Calculated properties

| compound | case | theory | spin population summed over all Hf atoms [electrons] | spin population summed over all Lu atoms [electrons] | spin population summed over all O atoms [electrons] | spin population summed over all Sn atoms [electrons] |
|---|---|---|---|---|---|---|
| monoclinic HfO2 | substitutional Sn impurity at the Hf site adjacent to a substitutional Lu impurity at the Hf site, +1 charge state, S = 1, near-C1 symmetry | PBEsol on HSE06 geometries | -0.06 | 0.02 | 2.04 | 0.00 |